Calculated properties

Task: estimate the DFT-r2SCAN result for Co2GaGe in P4/mmm.
Answer: real part of the dielectric function at 633 nm 5.9 and ε_2 at 633 nm 18

Q: What does r²SCAN shifted to the HSE06 gap give for Sr2ScO3Cl in P4/nmm?
A: The long-wavelength limit of the optical refractive index n_∞ is 1.86, the electronic part of the relative permittivity (ε_el) is 3.46, the refractive index at 589 nm is 1.89, the optical anisotropy Δn in the long-wavelength limit is 0.016, the birefringence Δn at 589 nm is 0.016 and the ν_d is 42.

Q: What does r²SCAN+rVV10 shifted to the HSE06 gap give for GaNb4Te4Se4 in F-43m, #216?
A: The long-wavelength limit of the optical refractive index n_∞ is 3.64, the electronic part of the relative permittivity (ε_el) is 13.3, the refractive index at 589 nm is 3.23, the direct absorption onset at α = 1 μm⁻¹ is 1.14 eV, the calculated optical absorption onset relative to E_g is 0.36 eV and the direct absorption onset at α = 10 μm⁻¹ is 1.27 eV.

Q: What does DFT-HSE06 give for PbCd2F6 in C2/m, #12?
A: The calculated lowest direct bandgap is 5.60 eV, the calculated energy gap including spin-orbit interaction is 4.43 eV and the calculated minimum vertical band gap in the presence of SOC is 5.50 eV.

Q: What does DFT-r2SCAN give for Nb2VTe4 in C2/m, #12?
A: The maximum spin moment within an atomic sphere is 2.31 μB.

Q: What does r²SCAN+rVV10 give for Cs2RuBr6 in I4/mmm?
A: The DOS effective mass m_d* of the conduction band is 12 m_e, the electron effective density of states (Nc) at 300 K is 1e+21 cm⁻³, the energy separation to the next conduction band of the same spin is 0.00 eV, the effective mass (holes) is 3.3 m_e, the hole density-of-states effective mass is 4.0 m_e and the effective density of states for holes at T = 300 K is 2e+20 cm⁻³.

Q: What does DFT-r2SCAN give for Sr5Bi2OS in P4/mmm, #123?
A: The r²SCAN energy gap without spin-orbit interaction is 1.24 eV.

Q: What does DFT-r2SCAN give for Pb3PoO4Br2 in Amm2?
A: The E(VB) − E(VB−1) is 0.27 eV.

Task: estimate the DFT-r2SCAN result for Y2CoGaC in P4/mmm, #123.
Answer: volume-normalised absorption cross-section of a small spherical particle in water over 400–700 nm 17 μm²/μm³ and volume-normalised absorption cross-section of a small spherical particle in water over 700–1350 nm 6.8 μm²/μm³

Task: estimate the DFT-r2SCAN result for La2Ag5Al5 in Pmmm, #47.
Answer: La 5d projected DOS at the Fermi level (states/eV per La atom) 0.63, La 4f projected DOS at the Fermi level (states/eV per La atom) 0.079, Ag 4d projected DOS at the Fermi level (states/eV per Ag atom) 0.044 and Al 3p projected DOS at the Fermi level (states/eV per Al atom) 0.29

Q: What does DFT-r2SCAN give for Fe2GaSi in Pm-3m, #221?
A: The Fe 3d projected DOS at the Fermi level (states/eV per Fe atom) is 1.24, the Ga 4s projected DOS at the Fermi level (states/eV per Ga atom) is 0.003, the Ga 4p projected DOS at the Fermi level (states/eV per Ga atom) is 0.095 and the Si 3p projected DOS at the Fermi level (states/eV per Si atom) is 0.075.

Experiment gives Fe3Si (Fm-3m) a Debye temperature of 477 K.
Task: estimate the DFT-r2SCAN result for Fe3Si in Pm-3m (remark: metallic, and in good metals electrons carry most of the heat).
Answer: bulk modulus divided by modulus of rigidity 2.13, longitudinal elastic wave velocity (v_l) 6.26 km/s, v_t 3.36 km/s, Debye velocity 3.75 km/s, Debye characteristic temperature 493 K and minimum lattice thermal conductivity 1.4 W/mK

Q: What does DFT-r2SCAN give for Nb2Pd9Al in P4/mmm, #123?
A: The mean Bader atomic volume of niobium is 12.8 Å^3, the mean Bader atomic volume of palladium is 16.3 Å^3 and the mean Bader atomic volume of aluminum is 8.3 Å^3.

Task: estimate the r²SCAN+rVV10 result for Rb3AlS3 in C2/m, #12.
Answer: principal component of the electric field gradient at the aluminum site 2.03 ×10²¹ V/m², EFG asymmetry parameter η at the Al site 0.55, magnitude of C_Q(Al) 7.19 MHz and maximum aluminum nuclear quadrupole resonance (NQR) frequency 2.05 MHz

Q: What does r²SCAN+rVV10 give for BaAg2Se2 in Pnma, #62?
A: The E(VB) − E(VB−1) is 0.13 eV.

Task: estimate the DFT-r2SCAN result for La2Rh5Sb2 in P4/mmm, #123.
Answer: CIELAB lightness 77, CIELAB a* 2, b* 3 and CIELAB chroma 4